According to B3LYP-D4/C-PCM with 12 explicit outer waters, aqueous [Ni(C6H4NO2)(H2O)4]⁺ (octahedral, triplet, ligand bound by 1 carboxyl O and 1 ring N; ligand, in any protonation state: picolinate) has a Ni–O(ligand carboxyl) bond distance (mean) of 2.056 angstrom, an avg. d(Ni–N_ring) of 2.061 angstrom, a mean Ni–O(H2O) bond length of 2.119 angstrom, a number of H-bonds donated to outer-shell waters of 7 and a no. of H-bonds accepted from outer H₂O of 5.

At the B3LYP-D4/C-PCM with 12 explicit outer waters level, the [Ni(C2H3O2)2(H2O)3] species in an aqueous medium (octahedral, triplet, ligand bound by 3 carboxyl O; ligand, in any protonation state: acetate) shows a Ni–O(ligand carboxyl) bond distance (mean) of 2.127 angstrom, a mean Ni–O(H2O) bond length of 2.081 angstrom, a number of H-bonds donated to outer-shell waters of 5 and a no. of H-bonds accepted from outer H₂O of 8.

According to B3LYP-D4/C-PCM with 12 explicit outer waters, the [Ni(C2H4NO2)(OH)(H2O)3] species in an aqueous medium (octahedral, triplet, ligand bound by 1 amine N and 1 carboxyl O; ligand, in any protonation state: glycinate) has a Ni–O(ligand carboxyl) bond distance (mean) of 2.086 angstrom, an average Ni–N(amine) bond length of 2.090 angstrom, a ⟨r(Ni–OOH)⟩ of 2.051 angstrom, a mean Ni–O(H2O) bond length of 2.145 angstrom, a number of H-bonds donated to outer-shell waters of 6 and a no. of H-bonds accepted from outer H₂O of 6.

According to B3LYP-D4/C-PCM with 12 explicit outer waters, aqueous [Ni(CHO2)(H2O)5]⁺ (octahedral, triplet, ligand bound by 1 carboxyl O; ligand, in any protonation state: formate) has a Ni–O(ligand carboxyl) bond distance (mean) of 2.101 angstrom, a mean Ni–O(H2O) bond length of 2.098 angstrom, a number of H-bonds donated to outer-shell waters of 9 and a no. of H-bonds accepted from outer H₂O of 4.